[PBEsol] InAuS3 (Cc): mean atomic volume = 23.2 Å³ per atom